Simulation summary

r2SCAN+U run on NiCoMn2O6 [R3] finished: magnetic moment per atom = 0.1 Bohr magnetons per atom
PBE run on KLiGaH5 [R3] finished: formation enthalpy = -0.1 eV atom⁻¹
G₀W₀@r2SCAN run on SrGe2P2 [P42mc], start: r²SCAN finished: smallest direct quasiparticle gap from G0W0 on top of r2SCAN = 1.38 eV, direct QP gap minus fundamental QP gap (G_0W_0 from r2SCAN) = 0.12 eV
vdW-DF3-opt2 run on K2AgAs [Cmcm] finished: ρ = 3.72 g/cm^3, E_hull (compound itself excluded from the hull) = -42 meV atom⁻¹
LDA run on K2Hf2CBi2 [I4/mmm] finished: ρ = 7.99 g/cm^3, DOS at E_F = 0.29 per eV per atom
r2SCAN run on sodium hexafluorohafnate (Na2HfF6) [P21/c] finished: atomic volume = 13 A^3/atom
r2SCAN+rVV10 run on ZnIBr3 [Fddd] finished: ρ = 4.25 g/cm^3, E_hull (compound itself excluded from the hull) = 38 meV atom⁻¹, cohesive energy of the solid = 2.09 eV atom⁻¹
r2SCAN run on Cs3Ag2Ge2Cl9 [Cm] finished: energy separation between the highest and second-highest valence bands at the VBM k-point = 0.41 eV, minimum CB to CB+1 separation ΔE_min around the CBM = 0.72 eV, minimum VB1–VB2 splitting over states near the VBM = 0.35 eV, energy separation between the CBM and the opposite-spin conduction band edge = 0.00 eV, depth of the highest opposite-spin valence state below the valence band maximum = 0.00 eV
PBEsol run on AlPdMg2 [P63/mmc], wavelength: 532, thickness: 10 finished: CIELAB chroma = 8, solar-weighted absorptance of a planar surface = 34 %, luminous transmittance in daylight (10 nm film) = 27 %, width of the hyperbolic energy window = 0.39 eV, polarization contrast in reflectance at 532 nm = 10 points
r2SCAN run on CH6B6As [P-3m1] finished: ρ = 1.92 g/cm^3, E_hull (compound itself excluded from the hull) = -39 meV atom⁻¹, cohesive energy of the solid = 4.64 eV atom⁻¹
a learned potential, on a structure that the potential relaxed and DFT didn't run on SnTc3 [Pm-3n] finished: MLIP-relaxed volume (no DFT relaxation) = 15.57 A^3/atom, formation energy from a machine-learning potential on its own relaxed structure without DFT relaxation = 0.194 eV atom⁻¹, ΔE_MLIP vs. competing phases (MLIP-relaxed, not DFT-relaxed) = 229 meV atom⁻¹
derived from a sum over the Fermi surface (r2SCAN on LDA's structure, without spin-orbit coupling) run on Sc6Nb2C5 [R-3m] finished: plasma frequency anisotropy (ω_p,max − ω_p,min) = 3.37 eV
HSE06 run on TiSrBaO4 [I4mm] finished: calculated minimum vertical gap between the valence and conduction bands = 3.59 eV
r2SCAN run on LiMg3InAl [P4mm] finished: atomic volume = 21 A^3/atom
r2SCAN, for the best-conducting or the mean polarisation run on Li2Ag2Sn [R-3m] finished: lowest plasmon excitation energy (polarization-averaged or polarized along the best-conducting direction) = 10.10 eV
r2SCAN+rVV10 run on barium trisulfide (BaS3) [P-421m] finished: heavier-carrier mean m* = 1.52 m0